rev-vdW-DF2 gives the C2H4 adsorbate on the Al termination of θ-CuAl2(001) with an existing adlayer of 4.1 C2H5 per nm² (1.46 nm² of surface per periodic cell) (remark: the surface itself rearranges) a shortest C–Al bond length between adsorbate and surface of 2.00 angstrom, a maximum C–H bond distance in the adsorbate of 1.11 angstrom and a carbon–carbon bond length in the adsorbate of 1.54 angstrom.